ZrHf2Ta2Co in I-4m2 by GAM (remark: doubtful: it includes the strain energy of another functional's geometry) → excess enthalpy over a mechanical mixture of P4/mmm ZrHf$_{4}$Co and P4/mmm ZrTa$_{4}$Co 15.78 meV atom⁻¹